DFT results

TaTe2 [R-3m], sheet, 3 layers | DFT-PBE | N(E) within ~0.2 eV of E<sub>F</sub>: 0.620 states/eV per atom
monoclinic cupric fluoride(010) surface, slab thickness = 7.0 Å | DFT-PBEsol (remark: doubtful) | N(E) within ~0.2 eV of E<sub>F</sub>: 0.667 states/eV per atom
tetragonal Au<sub>2</sub>Pd(001) surface [I4/mmm], slab thickness = 17.8 Å | DFT-r2SCAN | N(E) within ~0.2 eV of E<sub>F</sub>: 0.397 states/eV per atom
Au6Cu [R-3m], (11-20) surface, 7.3 Å film | DFT-r2SCAN (remark: doubtful) | N(E) within ~0.2 eV of E<sub>F</sub>: 0.305 states/eV per atom